DFT results

Task: estimate the r2SCAN result for YGaAl2N4 [C2/m].
Answer: ΔEf -1.14 eV/atom